DFT results

| compound | space group | case | functional | result |
|---|---|---|---|---|
| TcOs | #187 | - | r2SCAN meta-GGA | K_0 379 GPa |
| Hg₄SeS₃ | #6 | compare: mixture | DFT (PBEsol) | PBEsol equilibrium volume 24.72 Å³ per atom; energy of formation ΔE_f (GGA-PBEsol) -0.142 eV atom⁻¹ |